DFT results

| Formula | Symmetry | Theory | Formation energy [eV per atom] |
|---|---|---|---|
| FeCaCl6 | C2/c | r2SCAN+U+rVV10 | -1.43 |